{"formula": "reaction Al(CH3)3* → Al(CH3)2* + CH3* on Al/Ni-terminated NiAl(110) precovered with 2.4 dmap per nm²", "case": "1.64 nm² cell, dmap: 1-dimethylamino-2-propoxide", "xc": "harmonic transition-state theory on optB88-vdW//rev-vdW-DF2", "remark": "the same calculation in rev-vdW-DF2 missed its lab check on clean surfaces' barriers; the layer rearranges into a higher form than its reference, and a lower one may exist; the layer rearranges into a lower form than its reference; the layer has a lower arrangement that the search missed; the saddle has no imaginary mode on a rigid slab", "log10 of the backward rate constant in s⁻¹ (300 °C, per site at unit coverages)": 8.9}
{"formula": "HfZrO4", "sg": "Pc, #7", "case": "aluminum–hydrogen defect pair (Al_Zr–H_i), M_tot = 0 μ_B at q = 0, M_tot = 1 μ_B at q = -1", "xc": "DD-r2SCAN + one-dimensional multiphonon theory with HSE06 coupling", "remark": "one charge is never the lowest (negative U); from an extrapolated curve; such values missed their lab check badly, and real capture can be far faster", "direct multiphonon capture cross-section at 300 K (electron capture at charge 0) [cm²]": 5.8e-15}
{"formula": "Co(Me-amd)2 adsorbed on Si-terminated CoSi2(111) precovered with 6.1 Co per nm²", "case": "1.49 nm² cell, Me-amd: N,N'-dimethylacetamidinate", "xc": "RPBE//rev-vdW-DF2", "remark": "the same calculation in rev-vdW-DF2 missed its lab check on clean surfaces", "adsorption energy (negative if bound) [eV]": -1.22}
{"formula": "the aqueous cleavage of the Si-Si bond of Si(SiH3)2(OH)-SiH3 (a cluster model of silicon) by NH3", "case": "3 further explicit waters, etchant at 1 mol/L, a second alternative to the lowest path found, associative path", "xc": "ωB97M-V/C-PCM//B3LYP-D4", "remark": "this method missed its lab check; rough, as a constrained structure stands in for a saddle", "Gibbs energy barrier at 25 °C (largest rise from the reactants or any minimum reached first) [kJ/mol]": 131.7}
{"formula": "4H-SiC", "sg": "P63mc, #186", "case": "vacancy–hydrogen defect pair (V_C–H_i), C(k) site, total magnetization 0 μ_B (q = +1) and 1 μ_B (q = 0)", "xc": "HSE", "remark": "such barriers missed their lab check, and real ones can be far lower", "Marcus capture barrier (electron capture at charge +1) [eV]": 0.32, "classical capture barrier from the configuration-coordinate curves (hole capture at charge 0) [eV]": 1.53, "Marcus capture barrier (hole capture at charge 0) [eV]": 1.35}
{"formula": "amorphous In-Ga-Zn oxide (In:Ga:Zn = 3:2:1)", "case": "O atom (neighbours Ga at 2.00 Å (which has 5 O), In at 2.06 Å (6 O), In at 2.11 Å (6 O), In at 2.20 Å (6 O)), defect-free, quenched sample 2, 1 eV broadening, energy scale calibrated to ZnO's measured peak", "xc": "r2SCAN with half a core hole", "remark": "not checked against measurements; a learned potential made the glass", "peak cross-section of the O K-edge absorption (1st of 2 peaks) [Mb]": 0.88, "peak cross-section of the O K-edge absorption (2nd of 2 peaks) [Mb]": 1.02}
{"formula": "amorphous indium zinc oxide with an atomic In:Zn ratio of 1:5", "case": "O atom (bonded to 1 In and 3 Zn; to 2 In and 2 Zn without the defect; 3.94 Å from the defect) at interstitial H (charge -1; as H on metal; nearest metals Zn at 1.7 Å, In at 1.9 Å, In at 2.8 Å, Zn at 2.8 Å and Zn at 2.9 Å)", "xc": "r²SCAN", "remark": "not checked against measurements; a learned potential made the glass; usually not the lowest form at this charge; without the cell's charged background, about 0.2 eV higher per unit of positive charge; with the core hole its sign may differ", "initial-state O 1s binding-energy shift (relative to its element's mean in the defect-free film) [eV]": -0.76, "initial-state O 1s binding-energy shift (relative to the same atom without the defect) [eV]": -0.35}
{"formula": "bare Ru(0001)", "case": "band of the skeletal bend at Si bonded to three C and three Ru (mixed with the symmetric Ru-Si stretch of Si bonded to three C and three Ru; Ru-C stretch of CH3 bonded to Ru and Si; one mode per cell) at the reacting site after the step SiHMe3 → SiMe3* + H*, 1.0 nm² cell", "xc": "rev-vdW-DF2", "remark": "such values missed their lab check in r2SCAN+rVV10; the product may have lower forms", "harmonic wavenumber [cm-1]": 326}
{"formula": "hydrogen atom transfer from adsorbed SiH3N(C(CH3)(NCH(CH3)2))(CH(CH3)2) to the Co(0001) surface leaving adsorbed SiH2N(C(CH3)(NCH(CH3)2))(CH(CH3)2)", "xc": "r2SCAN+rVV10//rev-vdW-DF2", "remark": "the same calculation in rev-vdW-DF2 missed its lab check; the path may rise further; it probably has a faster way to split; only an estimate, as no saddle converged; further bonds break past the saddle", "energy of the transition state relative to the gas-phase reactant [eV]": -0.62}
{"formula": "C on Ga's site with added H near the interface of Al2O3 on GaN(0001)", "case": "5.9 Å inside GaN from interface 1, Al2O3/GaN on the (0001) Ga face", "xc": "r²SCAN", "remark": "one site in one model; the passivant doesn't stay bonded at the defect; this method missed its lab check", "N-H bond length (charge state +2) [Å]": 1.008, "harmonic N-H stretch wavenumber (charge state +2) [cm-1]": 3580, "anharmonic N-H stretch wavenumber (charge state +2) [cm-1]": 3422, "harmonic N-D stretch wavenumber (charge state +2) [cm-1]": 2616, "anharmonic N-D stretch wavenumber (charge state +2) [cm-1]": 2531}
{"formula": "Ta", "sg": "P42/mnm, #136", "case": "diffusion of interstitial lithium", "xc": "RPBE on r2SCAN geometries", "remark": "the same calculation in r2SCAN missed its lab check", "energy of the highest saddle above the substitutional guest [eV]": 2.21}
{"formula": "amorphous indium zinc oxide with an atomic In:Zn ratio of 1:3", "case": "Zn atom (bonded to 4 O; 3.55 Å from the defect) at an O vacancy (charge 0; the missing O was bonded to 4 Zn; nearest metals Zn at 1.6 Å, Zn at 1.8 Å, Zn at 1.9 Å, Zn at 2.1 Å and Zn at 3.5 Å)", "xc": "HSE06 on r2SCAN geometries", "remark": "such values missed their lab check; a learned potential made the glass", "quadrupole coupling C_Q of ⁶⁷Zn [MHz]": -16.6}